Formula	Space group	System	Functional	Remark	Result
cubic indium phosphide	F-43m	O incorporated on the P sublattice (O_P), charge 0, spin 1/2, about Td symmetry, nucleus: P with 4 In at 2.55 to 2.58 Å, 4.09 Å from the atom with the most spin, mean of 12 alike	hybrid DFT (HSE06)	the isotropic part lacks core polarization	principal ³¹P hyperfine value (smallest in size) 43.8 MHz; principal ³¹P hyperfine value (middle in size) 44.7 MHz; principal ³¹P hyperfine value (largest in size) 62.1 MHz
gas-phase reaction SiI3N(C(CH3)(NCH3))(CH3) → CH3NC(CH3)NCH2 + SiHI3	-	-	r2SCAN+rVV10//PBE0-D3(BJ)	not checked against measurements	reaction enthalpy at 298 K 221.5 kJ/mol
loss of one H atom from adsorbed CCHCHCHCCH2CH2CO to the Rh(211) surface, leaving CCHCHCHCCHCH2CO* and H*	-	-	rev-vdW-DF2	-	C-H distance in the transition state (breaking bond) 1.55 Å; magnitude of the transition state's imaginary frequency (rigid slab) 825 cm-1; net Bader charge on the adsorbate in the transition state -0.99 e; zero-point correction to the forward barrier -0.16 eV
a vacancy of O at the 180° domain wall on (100) in polar orthorhombic (Pca21) ZrO2	-	with the tetragonal pattern reversed and the polar layers in register, charge 0, defect at (0.25, 0.75, 0.25) of the non-polar parent's cell, 3-fold O site, one defect per 51 Å² of wall, wall moving with oxygen crossing the cation plane	PBEsol on r2SCAN+rVV10 geometries	not checked against measurements; the wall slides freely from some places	highest overall climb for the wall to pass the defect (easier direction) 0.426 eV; highest overall climb for the wall to pass the defect (harder direction) 0.460 eV
β-Si3N4(0001) with 6.0 NH2 and 6.0 NH per nm²	-	band of the C-H stretch of CH3 bonded to N (the higher in wavenumber of 2 such; 2 modes per cell) at the reacting site after the step N-H* + SiMe2(NMe2)2 → N-SiMe2(NMe2)* + HNMe2, 1.5 nm² cell	rev-vdW-DF2	such values missed their lab check in r2SCAN+rVV10; the product may have lower forms	harmonic wavenumber (intensity-weighted mean) 2903 cm-1
non-crystalline SiO2 with 4.1 surface OH groups per square nanometer	-	reaction [C4H10O3P]* + Mo(cht)(CO)3 → [C4H10O3P]Mo(cht)(CO)2* + CO (Mo(cht)(CO)3 = tricarbonyl(cycloheptatriene)molybdenum) at a full inhibitor layer of butylphosphonic acid (bound by BuPO3H2 + OH* → PC4H10O3* + H2O; 3.4 per nm²), surface cell area 1.45 nm²	ωB97M-V//r2SCAN+rVV10	not checked against measurements; one patch of a glass that a learned potential made; the slab has a lower form	reaction energy (from the separated reactants to the adsorbed products) 0.12 eV
Sn-doped 4H-SiC (P6₃mc, 0.781% of C sites substituted, 3.8×10²⁰ cm⁻³)	-	periodic array of neutral dopants, site beside 4 Si (hexagonal), at the undoped r2SCAN lattice, a competing form, moved to the site beside 4 Si (quasi-cubic), site symmetry 3m	DFT (r2SCAN)	not checked against measurements	energy relative to the preferred form with site symmetry 3m 0.01 eV; mean nearest-neighbor distance of Sn 2.277 Å; shortest nearest-neighbor distance of Sn 2.276 Å; longest nearest-neighbor distance of Sn 2.278 Å; displacement of Sn from the lattice site 0.05 Å
amorphous In-Ga-Zn oxide (In:Ga:Zn = 1:3:2)	-	O atom (bonded to 2 Ga and 1 Zn; 2.94 Å from the defect) at an O vacancy holding one H (charge -1; as H on metal; the missing O was bonded to 2 Ga and 1 Zn; nearest metals Zn at 1.2 Å, Ga at 1.8 Å, Ga at 2.2 Å, Zn at 3.1 Å and Zn at 3.6 Å)	DFT (r2SCAN)	not checked against measurements; a learned potential made the glass; metals trap two of the electrons, and in HSE06 such forms are almost never as stable as charge +1; includes a lasting rearrangement of the glass; without the cell's charged background, about 0.2 eV higher per unit of positive charge; with the core hole its sign may differ	initial-state O 1s binding-energy shift (relative to its element's mean in the defect-free film) -0.37 eV; initial-state O 1s binding-energy shift (relative to the same atom without the defect) -0.23 eV